Calculations on the (010) surface of Zr5TiZn6 (Cmmm) (20.7 Å film) with HSE12 yield a density of states within about 0.2 eV of the Fermi level of 0.264 states/eV per atom.
Calculations on Hg substituting for In (next to 1 As and 3 P) in In2GaP2As (Cm) (1 in 12) with GGA-PBEsol yield a calculated widest gap near the Fermi level of 0.281 eV and a calculated gap between filled and empty levels of 0.000 eV.
With HSE, we obtain for a (010)-oriented film of Ti3V2C5 (≈8 Å thick, Ti → Zr substitution at the outermost Ti sites) a work function of 3.44 eV.
Calculations on the (001) surface of pyrite-type lithium superoxide (d_slab = 9.6 Å) with BEEF-vdW yield a surface energy of -0.02 J/m2.
Calculations on a neutral Te antisite on the In site (TeIn) in a sheet of AuInTe2 (32-site supercell) with HSE yield a height between the outermost atoms of 3.784 Å, a mean outward shift of the defect site's first shell of neighbours of 0.167 Å and a largest shift of a host atom of 0.476 Å.
With GGA-PBEsol, we obtain for C substituting for N in Mg4VN4 (P-43m) (25% C) a density of states within about 0.4 eV of the Fermi level of 0.014 states/eV per atom, a net spin moment of the cell of 0.000 μB and a largest spin moment on one atom of 0.000 μB.
Calculations on the (110) surface of Sc2Au3Ag (No. 99) (d_slab = 7.4 Å) with HSE yield a density of states within about 0.2 eV of the Fermi level of 0.521 states/eV per atom.
With TASK, we obtain for an Ag-on-Ge substitution (AgGe) (site 3 of 3) in CaGe2O5 (No. 2) (on 1 of 8 sublattice sites) a net spin moment of the cell of 1 μB and a largest spin moment on one atom of 0.630 μB.
Calculations on Cs2PdTe2 (No. 71) with rMS-RPBEl yield a mean electron mass of 0.68 m_e.
With r²SCAN, we obtain for a C-on-P substitution (CP) (site 2 of 2) in ordered LaP0.75Sb0.25 (No. 47) (on 1 of 12 sublattice sites) a lattice constant a of 4.341 Å, a lattice constant b of 6.183 Å, a lattice constant c of 8.778 Å, a mean distance from the doped site to its 6 nearest neighbours of 2.994 Å and a change in volume per atom of -0.955 %.
Calculations on a Ge-on-Ti substitution (GeTi) in Ni3Sn-type Ti3In (on 1 of 18 sublattice sites) with MACE-MPA-0 (machine-learned potential) yield a substitution energy of -0.47 eV.
With HSE, we obtain for the (100) surface of KGeNO (Pca21) (5.7 Å film) a calculated smallest direct gap of 3.374 eV.
Calculations on NiPtSe4 (P1) with SOGGA (remark: doubtful: it includes the strain energy of another functional's geometry) yield an energy of formation of -0.34 eV/atom.
Measurements on V2O3 (R-3c) find an ordered moment of 1.2 μB (for V). With GGA-PBEsol, we obtain for corundum-type vanadium sesquioxide (No. 167) a density of states within about 0.4 eV of the Fermi level of 0.486 states/eV per atom, a spin polarisation near the Fermi level of 29.84 % and a largest spin moment on one atom of 0.816 μB.
Calculations on the neutral Al vacancy (VAl) (site 4 of 5) in ZnGa3Al12 (No. 123) (32-site supercell) with HSE yield a density of states within about 0.4 eV of the Fermi level of 0.358 states/eV per atom.
Calculations on a Si-on-S substitution (SiS) in 1T-titanium disulfide (on 1 of 18 sublattice sites) with LDA yield a substitution energy of 3.02 eV.